Computed values

Ga2CuSe3I (Cm); r2SCAN+rVV10; E_form: -0.57 eV/atom
Li4Be2GeSi (P-6m2); r²SCAN; E_form: -0.18 eV/atom
InAc3O6 (R-3); r²SCAN; E_form: -3.13 eV/atom
Be2ThSi2 (I4/mmm); r2SCAN+rVV10; E_form: -0.34 eV/atom
Ir5NiHf2 (P4/mmm); r²SCAN; E_form: -0.79 eV/atom
CaSiN2 (I-42d); r²SCAN; E_form: -1.43 eV/atom
PbHgDy (P-62m); r²SCAN; E_form: -0.36 eV/atom
TiScGe (I4/mmm); r²SCAN; E_form: -0.78 eV/atom
InRbSiS4 (I222); r2SCAN+rVV10; E_form: -1.02 eV/atom
Al2Ac3S7 (P6_3); r²SCAN; E_form: -2.00 eV/atom
GaPtTh (P-62m); r²SCAN; E_form: -1.14 eV/atom
MoSBr (F-43m); r²SCAN; E_form: -0.92 eV/atom
TlLiRbAsO4 (Cmc2_1); r2SCAN+rVV10; E_form: -1.72 eV/atom
Ge2Sb2Se3S2 (P-3m1); optB86b-vdW; E_form: -0.27 eV/atom
LiGeBO4 (I-4); r²SCAN; E_form: -2.26 eV/atom
TeSe (P2); optB86b-vdW; E_form: 0.01 eV/atom
Ti15Nd14O39S12 (Pmm2); r²SCAN; E_form: -3.21 eV/atom
FeGeO3 (P-1); r²SCAN; E_form: -1.61 eV/atom
KNO6S (P3); r²SCAN; E_form: -1.02 eV/atom
InTeI (Cmc2_1); HSE06+D3; E_form: -0.48 eV/atom
CuTlSe (P4/nmm); HSE; E_form: -0.35 eV/atom [observed: formation enthalpy -81.37 kJ/mol (298 K, EMF)]
SnPb3Te4 (R-3m); r2SCAN+rVV10; E_form: -0.43 eV/atom
GeCl4 (P-43m); rev-vdW-DF2; E_form: -1.03 eV/atom
zinc blende AlAs; r²SCAN; E_form: -0.63 eV/atom [observed: formation enthalpy -116.3 kJ/mol (cubic, 298 K)]